Simulation summary

Formula & System & Method & Closest silicon–zirconium distance, charge state -4 [Å] & Displacement of Si from the lattice site in charge state -4 [Å] \\
\hline
baddeleyite (zirconia) & substitutional Si impurity at the O site, 4e Wyckoff site with mixed coordination by zirconium (3) and oxygen (1), ⟨d⟩ = 2.21 Å over all neighbours & HSE06 & 2.43 & 1.30 \\